Calculated properties

Ni2Fe (space group P-62m, hexagonal), neutral Fe vacancy (site 1 of 2), 27-atom cell, Fe-rich
functional: PBEsol
E_form: 1.58 eV

AlIn4P4Sb (space group Cm, monoclinic), neutral In vacancy (site 1 of 4), 30-atom cell, from the pure elements
functional: r2SCAN+D3(BJ)
remark: doubtful: it includes the strain energy of another functional's geometry
E_form: 4.42 eV

AgYS2 (space group P3m1, trigonal), neutral Y antisite on the Ag site, 36-atom cell, from the pure elements
functional: HSE06
remark: doubtful: it includes the strain energy of another functional's geometry
E_form: -0.59 eV

Mo2Zr2C3 (space group R3m, rhombohedral), neutral Zr vacancy (6-fold site), 28-atom cell, from the pure elements
functional: OFR2
remark: doubtful: it includes the strain energy of another functional's geometry
E_form: 4.57 eV

Sn4NbTi (space group I4/mcm, tetragonal), neutral Ti vacancy, 24-atom cell, from the pure elements
functional: PBEsol
E_form: 1.83 eV

Rh4Sn5 (space group Fmmm), neutral Sn-on-Rh antisite (site 3 of 3), 36-atom cell, Rh-rich
functional: PBEsol
E_form: 2.67 eV

In2Ga4As5Sb (space group C2), neutral As interstitial, 24-atom cell, from the pure elements
functional: PBEsol
remark: doubtful: it relaxed to a cell whose proportions differ from the given one's by over 8%
E_form: 2.37 eV

HfNbN2 (space group Pbcm), neutral Hf vacancy, 32-atom cell, from the pure elements
functional: PET-MAD-S 1.6 (machine-learned potential)
E_form: 3.68 eV

Al3Zr12Hf (space group P4/mmm, tetragonal), neutral Hf antisite on the Al site (site 1 of 2), 32-atom cell, from the pure elements
functional: r2SCAN+D3(BJ)-ATM
E_form: 1.91 eV

Sn3Br2I4 (space group P-3m1, trigonal), neutral I vacancy (site 2 of 2), 36-atom cell, from the pure elements
functional: MACE-MPA-0 (machine-learned potential)
remark: doubtful: it includes the strain energy of another functional's geometry
E_form: 2.00 eV

Mg2ZnN2 (space group C2/m), neutral Cu interstitial, 40-atom cell, from the pure elements
functional: HSE06
remark: doubtful: it includes the strain energy of another functional's geometry
E_form: 2.22 eV

Sn6GeSi5 (space group Pm, monoclinic), neutral Si antisite on the Sn site (site 5 of 6), 24-atom cell, from the pure elements
functional: optB88-vdW
remark: doubtful: it includes the strain energy of another functional's geometry
E_form: -0.16 eV

Zn4Pt2La3 (space group C2/m, monoclinic), neutral Zn vacancy (next to 1 Pt and 2 Zn), 27-atom cell, from the pure elements
functional: N12
remark: doubtful: it includes the strain energy of another functional's geometry
E_form: 1.20 eV

NiIrCa (space group C2/m, monoclinic), neutral Ca vacancy, 36-atom cell, from the pure elements
functional: r2SCAN
E_form: 2.59 eV

LaB2C (space group R-3m, rhombohedral), neutral La vacancy (3-fold site), 48-atom cell, from the pure elements
functional: PBEsol
E_form: 5.17 eV

Nb4BaLi3O12 (space group Im-3, cubic), neutral C at an interstitial site, 40-atom cell, from the pure elements
functional: rMS-RPBEl
remark: doubtful: it includes the strain energy of another functional's geometry
E_form: 4.63 eV